DFT results

r2SCAN+U run on La16Ti11ReO48 [R-3, rhombohedral] finished: magnetic moment = 0.0 μB/atom
r2SCAN with spin-orbit coupling in second variation run on FeNi3 [I4/mmm, tetragonal] finished: orbital moment of the most magnetic atom in r2SCAN = 0.047 μB
r2SCAN meta-GGA run on Zr3N4 [C2/m], no spin finished: formation energy = -1.8 eV/atom
r2SCAN+rVV10 run on MgZnScAlS5 [P3m1], (0001) surface finished: surface energy = 0.2 J/m2
r2SCAN meta-GGA run on RuB3 [P3m1, trigonal] finished: magnetic moment = 0.0 μB/atom
r2SCAN+U run on TaWO4 [Pmn21, orthorhombic] finished: magnetic moment = 0.1 μB/atom
r2SCAN+rVV10 run on NpPd2Sb [P4/mmm, tetragonal] finished: formation energy = -0.5 eV/atom
r2SCAN meta-GGA run on Ca3Zn2O5 [P3m1, trigonal] finished: formation energy = -2.5 eV/atom